1. rhombohedral STeW [R3m]: LDA theoretical band-gap energy 0.00 eV
2. HfRuSe4 [#123]: PBE lowest optical phonon frequency at Γ (imaginary shown as negative) 75.76 cm^-1
3. cubic LiRuZn<sub>2</sub> [Fm-3m]: PBEsol compression modulus 124 GPa
4. rhombohedral CuLaO<sub>2</sub> [R-3m]: SevenNet-0+D3(BJ) (machine-learned potential) (remark: doubtful: it relaxed to a cell whose proportions differ from the given one's by over 8%) lowest optical phonon frequency at Γ (imaginary shown as negative) -77.01 cm^-1